First-principles data

non-crystalline SiO2 with 4.1 surface OH groups per square nanometer, HfCl4 adsorbed on a full inhibitor layer of butyl(dimethylamino)dimethylsilane (bound by SiMe2(nBu)(NMe2) + H* → SiC6H15* + C2H7N; 2.1 per nm²), A = 1.45 nm², P = 10 Pa by transition-state theory on ωB97M-V//r²SCAN+rVV10 (remark: not checked against measurements; one patch of a glass that a learned potential made; the slab has a lower form; with estimated vibrations) → lg θeq for molecular adsorption at 250 °C, with no reactions considered -4.0
amorphous In-Ga-Zn-O (In:Ga:Zn = 2:1:1), O atom (neighbours Ga at 1.88 Å (which has 5 O), Zn at 1.95 Å (5 O), In at 2.06 Å (5 O)), non-defective cell, melt-quench realization 2, spectrum broadened by 1 eV, photon energies calibrated using the experimental ZnO peak by LAK with a full core hole on r²SCAN geometries (remark: such values missed their lab check; a learned potential made the glass) → X-ray absorption onset E_onset at the O K edge (0.25 Mb criterion) 531.15 eV, centre of gravity of the oxygen K-edge X-ray absorption spectrum over 528–548 eV 538.67 eV, E_peak (O K-edge XAS, peak 1 of 3) 533.9 eV, energy position of oxygen K-edge XANES peak 2 of 3 537.5 eV, position of the 3rd of 3 oxygen K-edge X-ray absorption peaks 541.6 eV
β-N4Si3 in P63/m, P_N, charge -1, spin 1/2, on the N site with 3 Si at a mean 1.74 Å, about C1 symmetry, nucleus: N with 3 Si at 1.70 to 1.76 Å, 1.76 Å from the atom with the most spin by HSE06 (remark: this charge is never the stable one) → a_iso(¹⁴N) 48.4 MHz, ¹⁴N dipolar HFCC A_dip (A∥ = A_iso + 2A_dip) 1.63 MHz, CQ(¹⁴N) -2.31 MHz, η 0.57, Voronoi spin population of the atom 0.055 electrons, integrated s spin density inside the atomic PAW sphere 0.015 electrons
threefold-coordinated Si atom bonded to two Si and one O, close to the interface of HfO2/SiO2 on Si(001), 0.6 Å into the Si from interface 1, the upper (001) face of Si against SiO2, total charge 0, reaction: Si• + H2O → Si-OH + H by r²SCAN + harmonic transition-state theory (remark: one path at one site in one model; the released atom ends up bonded, not free; an end point may not be fully relaxed; only H's modes are counted; no tunnelling; not checked against measurements) → H/D KIE for the forward step at 125 °C 5.7, H/D KIE for the forward step at 400 °C 2.8, reverse-rate isotope ratio, H over D, at T = 125 °C 1.9, reverse-rate isotope ratio, H over D, at T = 400 °C 1.6
gaseous GeH2(iPr), name: dihydrido(isopropyl)germanium by ωB97M-V//ωB97X-D3(BJ) → germanium 4p content of the orbital vacated by vertical electron removal 73 %, hydrogen 1s content of the orbital vacated by vertical electron removal 9 %, germanium 4s content of the orbital vacated by vertical electron removal 8 %, carbon 2p content of the orbital vacated by vertical electron removal 6 %, RMS radius of the vertically ionized orbital 1.7 Å
bare Cu(111), Cl atom (in C2H6ClSi; bonded to Si, and to Cu of the surface) of reacted SiMe2Cl2 (split into C2H6ClSi (on Cu) and Cl (on Cu)), coverage 1.14 per nm² by r²SCAN ΔSCF on r²SCAN+rVV10 geometries (remark: not checked against measurements; other products may be lower) → core-level Cl 2p3/2 binding-energy shift (relative to Cl bonded to Si in gaseous SiMe2Cl2, after adding the adsorbate-free surface's work function) -2.09 eV, initial-state part of the Cl 2p3/2 shift (relative to Cl bonded to Si in gaseous SiMe2Cl2, after adding the adsorbate-free surface's work function) 0.69 eV, final-state (screening) part of the Cl 2p3/2 shift (relative to Cl bonded to Si in gaseous SiMe2Cl2, after adding the adsorbate-free surface's work function) -2.78 eV
Si(100)-(2×1) passivated with one H per dimer atom, in which 5.1 H/nm² have been swapped for F, 1.18 nm^2 surface supercell by r²SCAN+rVV10 (remark: this method missed its lab check on level shifts) → modification-induced vacuum level shift, measured against the potential deep inside the slab 1.19 eV
Ru(10-10) with adsorbed H2O and no other surface species or termination layer, 1.09 intact molecules per nm² by r²SCAN+rVV10 (remark: this method missed its lab check) → adsorption energy (negative if bound) -0.85 eV
Mo(110) with a terrace Cl coverage of 5.4 nm⁻², etch step *MoCl3 + *Cl → MoCl4(g) (the Mo is an adatom, and takes Cl from the terrace), 1.12 nm^2 surface supercell by rev-vdW-DF2//r²SCAN+rVV10 (remark: not checked against measurements; a structure isn't fully relaxed; its electronic state is in doubt; the open-shell product is less sure) → ΔE_des of the gaseous product 4.95 eV
am-InGaZnO4, Ga atom (bonded to 4 O; 3.73 Å from the defect) at an O vacancy holding one H (charge +1; as H on metal; the missing O was bonded to 3 In and 1 Zn; nearest metals Zn at 1.8 Å, In at 2.2 Å, In at 2.3 Å, In at 2.5 Å and Zn at 3.0 Å) by HSE06 on r²SCAN geometries (remark: such values missed their lab check; a learned potential made the glass) → nuclear quadrupole coupling constant C_Q of ⁷¹Ga 12.3 MHz
gaseous InMe(SMe), name: (methanethiolato)(methyl)indium by binary-encounter-Bethe (BEB) theory on Hartree-Fock orbitals with an ωB97M-V threshold (remark: not checked against measurements) → electron collisional ionisation rate coefficient in a Maxwellian plasma with kT_e = 2 eV 9.6e-16 m³/s, electron collisional ionisation rate coefficient in a Maxwellian plasma with kT_e = 3 eV 5.5e-15 m³/s, electron collisional ionisation rate coefficient in a Maxwellian plasma with kT_e = 5 eV 2.7e-14 m³/s, electron collisional ionisation rate coefficient in a Maxwellian plasma with kT_e = 10 eV 1.2e-13 m³/s
(0001) surface of fluorinated α-Al2O3, 10.2 F atoms/nm², reaction Al* + 3 F* → Al vacancy + AlF3(g) at a top Al atom (originally bonded to 3 F and 3 O), reconstructed surface, 1.37 nm² cell by ωB97M-V//r²SCAN+rVV10 (remark: not checked against measurements; the starting site has a lower form; the surface has many rebuilt forms, and lower ones may exist) → E_des of the etch product 4.58 eV
amorphous In-Ga-Zn-O (In:Ga:Zn = 2:1:2), O atom (bonded to 2 In and 1 Zn; 3.79 Å from the defect) at interstitial H (charge -1; as H on metal; nearest metals Zn at 1.8 Å, In at 1.9 Å, Zn at 2.4 Å, In at 3.3 Å and Zn at 3.4 Å) by r²SCAN (remark: such values missed their lab check; a learned potential made the glass; usually not the lowest form at this charge) → ¹⁷O QCC (C_Q) -3.14 MHz, quadrupole asymmetry parameter η 0.53
gas-phase dissociation SnMe3(OiPr)⁻ → SnMe2(OiPr) + CH3⁻ by ωB97M-V//ωB97X-D3(BJ) (remark: not checked against measurements; the ion is at best metastable) → ΔE_diss(0 K) 2.57 eV
one Na atom on free-standing monolayer 1H-MoS2 with two neighbouring S vacancies in the upper face by HSE06+rVV10 on r²SCAN+rVV10 geometries (remark: not checked against measurements) → energy barrier for penetration through the sheet from above, measured from the landing site 6.59 eV, permeation barrier through the sheet from the lower side, relative to the adsorption site where the atom lands 6.34 eV
monoclinic O2Zr, K_Zr by HSE06 → nearest-neighbour K–O distance, charge state -3 2.33 Å, K dopant offset from the lattice site at q = -3 0.12 Å